First-principles data

| compound | symmetry | functional | κl,avg (300 K) [W/(m K)] | phonon thermal conductivity κph in the plane normal to c at 300 K [W/(m K)] | κph ∥ c at 300 K [W/(m K)] | mean phonon thermal conductivity κph at 300 K, excluding phonon-isotope scattering [W/(m K)] |
|---|---|---|---|---|---|---|
| hexagonal As1 Be1 Li1 | No. 186 | r2SCAN | 9.127 | 9.408 | 8.566 | 9.186 |